Simulation summary

HSE06 run on HfO2 in Pca21, C on O's site next to F on O's site, charge +2, spin 1/2, on the O site with 3 Hf at a mean 2.10 Å and the O site with 3 Hf at a mean 2.10 Å, about C1 symmetry, nucleus: O with 3 Hf at 2.04 to 2.12 Å, 2.71 Å from the atom with the most spin (remark: the electron may be partly the host's own) finished: ¹⁷O A-tensor eigenvalue of smallest magnitude = -4.03 MHz, intermediate-magnitude principal value of the ¹⁷O hyperfine tensor = -4.37 MHz, largest-magnitude principal value of the ¹⁷O hyperfine tensor = -13.8 MHz, A_iso^core(¹⁷O) = 2.08 MHz
HSE06 run on θ-Al2O3 in C2/m, complex formed by a substitutional Ga impurity at the Al site and a substitutional Mg impurity at the Al site, charge +1, spin 1, on the Al site with 4 O at a mean 1.77 Å and the Al site with 6 O at a mean 1.93 Å, about C1 symmetry, nucleus: O with 2 Al at 1.83 to 1.97 Å and 1 Mg at 2.12 Å, with the most spin finished: ¹⁷O A-tensor eigenvalue of smallest magnitude = 35.4 MHz, intermediate-magnitude principal value of the ¹⁷O hyperfine tensor = 36.0 MHz, largest-magnitude principal value of the ¹⁷O hyperfine tensor = -147 MHz, A_iso^core(¹⁷O) = 51.0 MHz